First-principles data

According to MACE-MPA-0 (machine-learned potential), a sheet of GeBrI (remark: without LO-TO splitting) has a highest zone-center phonon frequency of 184 cm⁻¹.
According to rev-vdW-DF2, lead metavanadate (No. 12) has a lattice constant a of 15.71 Å, a lattice constant b of 3.670 Å, a lattice constant c of 9.468 Å, a density of 5.253 g/cm³, a mean distance to the nearest neighbour of 1.806 Å and a β of the conventional cell of 110.2 °. In the lab, PbV2O6 (Pnma) shows a density of 5.88 g/cm³.
According to GGA-PBE, GeSi$_3$ (No. 10) has a shortest distance from Si to its first shell of neighbours of 2.344 Å and a longest distance from Si to its first shell of neighbours of 2.439 Å.
According to GGA-PBEsol, Al$_3$Pt$_2$ (No. 166) (lattice fixed to that of Al$_3$Ni$_2$) has a theoretical band gap of 0.00 eV.